First-principles data

compound	case	functional	remark	optical (vertical) transition level ε<sub>opt</sub>(0→-1) with respect to the valence band maximum of amorphous Si<sub>3</sub>N<sub>4</sub> [eV]	E<sub>rel</sub> (q: 0 → -1, after the vertical transition) [eV]	optical (vertical) transition level ε<sub>opt</sub>(-1→0) with respect to the valence band maximum of amorphous Si<sub>3</sub>N<sub>4</sub> [eV]	E<sub>rel</sub> (q: -1 → 0, after the vertical transition) [eV]	mass-weighted atomic displacement on charge capture or emission, ΔQ (0/-1) [amu^½ Å]
extra Cl atom at an interstitial site near the SiO<sub>2</sub>/Si<sub>3</sub>N<sub>4</sub> interface	on the a-SiO<sub>2</sub> side, 2.5 Å from interface 2, bonds: 1 N at charge +1, 1 Si at charge -1	HSE06 hybrid DFT	one site in one model; this method missed its lab check; includes rebonding	2.62	1.40	0.02	1.19	5.6